r2SCAN+U predicts that monoclinic Cu2TaNb3O11 (C2/c) has a bulk modulus of 178 GPa.
r²SCAN predicts that triclinic CaIr4Sn2Sb10 (P1) has a bulk modulus of 104 GPa.